DFT results

[PBEsol, harmonic] SrHgSbH (space group P3m1), element: Sr: lowest optical phonon frequency at Γ (PBEsol, negative if imaginary) = 89 1/cm, PBEsol maximum zone-center phonon frequency without the nonanalytic term = 1167 1/cm, PBEsol frequency of the softest cell-doubling mode (negative values denote imaginary modes) = 21 1/cm, largest imaginary phonon frequency from PBEsol (shown as negative, 0 if none) = 0 1/cm, upper edge of the PBEsol phonon spectrum = 1242 1/cm, average phonon frequency (PBEsol) = 259 1/cm